HSE06 on r²SCAN geometries predicts that an O atom (bonded to 1 In and 3 Zn; 3.74 Å from the defect) at an O vacancy holding one H (charge +1; as H on metal; the missing O was bonded to 1 In and 2 Zn; nearest metals Zn at 1.9 Å, In at 2.0 Å, Zn at 2.0 Å, In at 3.2 Å and Zn at 3.3 Å) in amorphous oxide of In and Zn in the atomic ratio 1:2 (remark: such values missed their lab check; a learned potential made the glass) has a quadrupole coupling C_Q of ¹⁷O of -1.60 MHz.

PBEsol predicts that the Σ9 (771)/(-5-57)[1-10] asymmetric tilt grain boundary in fcc Ir (remark: not checked against measurements; may depend on the cell's size) has a work of separation of 4.71 J/m².